Computed values

Crystal & System & Theory & Electronic density of states near the Fermi level (within about 0.2 eV) [states/eV per atom] \\
\hline
W & (111) slab, about 7 Å thick & optB86b-vdW & 0.953 \\